DFT results

Sb₃B₅N₈ (P3m1) by r2SCAN+D3(BJ) → electronic density of states near the Fermi level (within about 0.4 eV) 0.081 states/eV per atom
ordered Ta₀.₂₅Nb₀.₇₅Se₂ (P2/m), (100) in-plane biaxial strain of +0.5% by r²SCAN → electronic density of states near the Fermi level (within about 0.4 eV) 0.614 states/eV per atom, E_strain 0.491 meV atom⁻¹, half-trace of the in-plane stress tensor (compression negative) 0.738 GPa
Cr2AgTe4 (Fd-3m), -1% biaxial strain in the (001) plane by vdW-DF-cx → electronic density of states near the Fermi level (within about 0.4 eV) 0.321 states/eV per atom, degree of spin polarisation around EF 37.96 %, largest on-site spin moment 2.899 μB
CoZn₂O₃ (Cm) by PBE → electronic density of states near the Fermi level (within about 0.4 eV) 0.180 states/eV per atom, largest on-site spin moment 2.245 μB
InSb (Cmcm) by PBEsol → electronic density of states near the Fermi level (within about 0.4 eV) 0.380 states/eV per atom, energy relative to the rock-salt phase -27.54 meV atom⁻¹
Ta₅NbN₆ (Cm), external pressure of 20 GPa by PBE → electronic density of states near the Fermi level (within about 0.4 eV) 0.105 states/eV per atom
Nb₄C₃Si (P6₃/mmc), -2% axial strain in the [0001] direction by PBE (remark: doubtful) → electronic density of states near the Fermi level (within about 0.4 eV) 0.368 states/eV per atom
NbW₂MoTe₈ (P6̄m2) by r2SCAN+rVV10 → electronic density of states near the Fermi level (within about 0.4 eV) 0.256 states/eV per atom
ordered Ta₀.₅Nb₀.₅N (Cm), (010) in-plane biaxial strain of -3%, no out-of-plane cell relaxation by PBEsol → electronic density of states near the Fermi level (within about 0.4 eV) 0.472 states/eV per atom, E_strain 40.07 meV atom⁻¹, half-trace of the in-plane stress tensor (compression negative) -17.35 GPa
Ti₃Mo₂CrN₆ (P3m1), same cell size and shape as Hf₃Mo₂CrN₆ by PW91 → electronic density of states near the Fermi level (within about 0.4 eV) 0.499 states/eV per atom, degree of spin polarisation around EF 3.84 %, largest on-site spin moment 2.231 μB
HfMo₂IrO₈ (C2/m) by RPBE → electronic density of states near the Fermi level (within about 0.4 eV) 0.324 states/eV per atom, degree of spin polarisation around EF 72.99 %, largest on-site spin moment 1.351 μB
InAgO (Cmme) by PBE+D3 → electronic density of states near the Fermi level (within about 0.4 eV) 0.138 states/eV per atom, highest zone-center phonon frequency of the computed cell 434.1 cm-1
TiMoTe₄ (P2₁/m), (001) in-plane biaxial strain of +3%, no out-of-plane cell relaxation by LDA → electronic density of states near the Fermi level (within about 0.4 eV) 0.488 states/eV per atom, E_strain 21.61 meV atom⁻¹, half-trace of the in-plane stress tensor (compression negative) 4.291 GPa
CrFeCuGa (P4mm) by LDA → electronic density of states near the Fermi level (within about 0.4 eV) 0.946 states/eV per atom, largest on-site spin moment 2.685 μB
Al₃S₄ (Fd3̄m) by PBEsol → electronic density of states near the Fermi level (within about 0.4 eV) 0.232 states/eV per atom
BaSr₂Ru₃O₉ (Cmmm), (100) in-plane biaxial strain of -4.5% by PBE → electronic density of states near the Fermi level (within about 0.4 eV) 0.663 states/eV per atom, degree of spin polarisation around EF -1.28 %, E_strain 50.88 meV atom⁻¹, half-trace of the in-plane stress tensor (compression negative) -13.67 GPa